{"compound": "aqueous [MnF6]³⁻ ion", "system": "octahedral coordination, spin multiplicity 5", "method": "B3LYP-D4/C-PCM with no outer waters", "minimum manganese-to-fluorine bond distance [Å]": 1.894, "longest Mn–F bond [Å]": 2.158}